DFT results

Ag5Zn2Ga5 in C2/m
functional: r²SCAN
C_abs/V of a small sphere in water (400–700 nm): 9.7 μm²/μm³
C_abs/V of a small sphere in water (700–1350 nm): 2.3 μm²/μm³

MnGa2I2Br6 in C2/m
functional: r²SCAN+U+rVV10 shifted to the HSE06 gap
long-wavelength refractive index: 1.92
high-frequency relative permittivity: 3.70
refractive index at 589 nm: 1.98
birefringence in the long-wavelength limit: 0.153
birefringence at 589 nm: 0.181
Abbe number: 23

SnCu4Sr2Sb3 in P-4m2, #115
functional: r²SCAN
Cu 3d orbital occupancy per atom: 9.8
DOS-weighted average of E − E_F over occupied Cu 3d states: -3.11 eV
Sn 5s orbital occupancy per atom: 1.7
DOS-weighted average of E − E_F over occupied Sn 5s states: -7.06 eV
Sn 5p orbital occupancy per atom: 3.1
DOS-weighted average of E − E_F over occupied Sn 5p states: -3.07 eV

Ag2SrSiSe2S2 in C2, #5
functional: r²SCAN
valence-band hole effective mass at an angle of 20° to c: 0.30 m0
hole mass 20° off the bc-plane normal: 0.39 m0
effective mass of holes in the b direction: 0.73 m0